First-principles data

When a Mo atom (in F5Mo; bonded to 5 F, and to 2 W of the surface) of the adsorbed product of the step MoF6 → MoF5* + F* on pristine tungsten (110) substrate (surface coverage 0.88 nm⁻²) is calculated with PBEsol ΔSCF on r2SCAN+rVV10 geometries (remark: not checked against measurements; the product may have lower forms; about the mean of a spin-split line; less sure for a transition metal in a compound), the shift in Mo 3d5/2 core ionisation energy (binding energy plus adsorbate-free surface work function) relative to molybdenum attached to 6 F in MoF6 gas is -9.19 eV.